Computed values

Task: estimate the rev-vdW-DF2 result for SiH3N(CH3)2 adsorbed on silicon-terminated CoSi2(111) with a precoverage of 3.4 ethylcyclopentadienyl per nm² (surface cell area 1.49 nm²) (remark: the layer has a lower arrangement that the search missed).
Answer: C–N bond length in the adsorbate 1.45 Å, N–Si bond length in the adsorbate 1.73 Å and length of the longest Si-H bond within the adsorbed species 1.50 Å